Computed values

| Crystal | Space group | Theory | Formation energy [eV/atom] |
|---|---|---|---|
| cubic cobalt zirconium hexafluoride | - | GGA-PBE | -3.0 |
| tetragonal Th(CO3)2 | P4_2/nmc, No. 137 | r²SCAN+rVV10 | -2.2 |
| orthorhombic V2Mo | Fmmm, No. 69 | r²SCAN | -0.1 |
| monoclinic LiLuW2O8 | P2/c, No. 13 | HSE06 | -2.5 |